First-principles data

crystal; symmetry; method; E_surf [J m-2]
monoclinic Hg8In(11-3) surface; No. 12; r2SCAN+rVV10; 0.51